Calculated properties

| Compound | Space group | Functional | Formation energy [eV atom⁻¹] |
|---|---|---|---|
| AlIn2Cu3Se6 | C2 | hybrid DFT (HSE06) | -0.66 |